Computed values

* In2Ag2Te3Se [Pc, #7]: HSE06 hybrid DFT mean distance from Se to its 4 nearest neighbours 2.656 Å, mean distance from Te to its 4 nearest neighbours 2.809 Å
* HgCs [P-1, #2], Hg-site Zn (Zn_Hg) (9-fold site), 1 in 16: DFT (PBEsol) density of states within about 0.4 eV of the Fermi level 0.703 states/eV per atom
* CoLa2Ba [R-3m, #166]: PET-OMat-S (machine-learned potential) (remark: without LO-TO splitting) highest zone-center phonon frequency 147 cm⁻¹
* CuSc2Y [Cmcm, #63], neutral Sc monovacancy (V_Sc), 32-atom cell: r2SCAN+SOC density of states within about 0.4 eV of the Fermi level 1.070 states/eV per atom
* Fe2PdNi2 [P4/mbm]: EAM (force field) bulk modulus 156 GPa
* Al3Pt2 [P-3m1, #164], Pt-site W (W_Pt), 1 in 18: HSE06 hybrid DFT (remark: doubtful: it includes the strain energy of another functional's geometry) substitution energy 5.22 eV
* GeO [Pca21, #29], 2D sheet, 2 layers: rVV10 mean electron effective mass 0.97 electron masses
* NiGdO3 [Pnma, #62]: DFT (PBEsol) density of states within about 0.4 eV of the Fermi level 0.334 states/eV per atom, spin polarisation near the Fermi level -7.81 %, largest spin moment on one atom 6.856 μB
* Pb4MgSe5 (100) surface [C2/m, #12], 12.2 Å film: HISS+SOC (remark: doubtful: it includes the strain energy of another functional's geometry) surface energy 0.27 J/m²
* Ge2ZrTiO6 [R3m, #160], Ge-site Ga (Ga_Ge) (site 2 of 2), 1 in 6: WC net spin moment of the cell 1 μB, largest spin moment on one atom 0.591 μB
* CuBaAs (001) surface [P213, #198], 6.6 Å film: r2SCAN meta-GGA ionization potential 2.72 eV
* CuCo2VZr2 [C2/m, #12]: HSE12s calculated band gap 0.00 eV
* cinnabar-type CdTe [P3121, #152]: MS-B86bl calculated widest gap near the Fermi level 0.217 eV, calculated gap between filled and empty levels 0.217 eV [lab value: CdTe (phase not stated): band gap = 1.5 eV (bulk crystal)]
* Pd4PtNb [Cmmm, #65]: rev-vdW-DF2 (remark: doubtful: it includes the strain energy of another functional's geometry) formation energy -0.39 eV per atom
* SrYF5 [C2/c]: HSE12s calculated widest gap near the Fermi level 10.13 eV, calculated gap between filled and empty levels 10.13 eV
* CaRuFeSi2 [I-4m2], Ni substituting for Fe, 1 in 5: HSEsol density of states within about 0.4 eV of the Fermi level 0.269 states/eV per atom, spin polarisation near the Fermi level 7.21 %, net spin moment of the cell 9.785 μB, largest spin moment on one atom 2.864 μB
* PtMo2Nb [P42/mmc, #131], neutral Nb monovacancy (V_Nb), 32-atom cell, from the pure elements: DFT (PBEsol) formation energy 2.28 eV
* GaInYLa (110) surface [P4mm, #99], 10.4 Å film: r2SCAN meta-GGA surface energy 0.94 J/m²
* InScF4 [P-1, #2], Sc-site Ti (Ti_Sc), 1 in 6: r2SCAN meta-GGA substitution energy 2.34 eV
* MgCdHg6S8 [P-42m]: r2SCAN meta-GGA lattice constant a 5.890 Å, lattice constant c 11.76 Å
* Pt3HfSe8 [P-3m1, #164]: r2SCAN+D3(BJ) density of states within about 0.4 eV of the Fermi level 0.142 states/eV per atom
* IrO2 [P42/mnm], (101) surface, 10.3 Å film: r2SCAN+D3(BJ) surface energy 2.24 J/m²
* CoAuF6, Co-site Ni (Ni_Co) in a sheet, 1 in 4: DFT (PBEsol) calculated widest gap near the Fermi level 0.436 eV, calculated gap between filled and empty levels 0.436 eV
* ZnPt6La2 (0001) surface [P-3m1, #164], 6.1 Å film: r2SCAN meta-GGA density of states within about 0.2 eV of the Fermi level 0.288 states/eV per atom